Computed values

diffusion of the Ge interstitial or interstitialcy along the Σ5 (001) twist grain boundary in diamond-cubic Si (charge 0) was studied in HSE06 (remark: not checked against measurements), where its energy of the segregated defect minus that of the same defect in bulk Si equals -1.74 eV.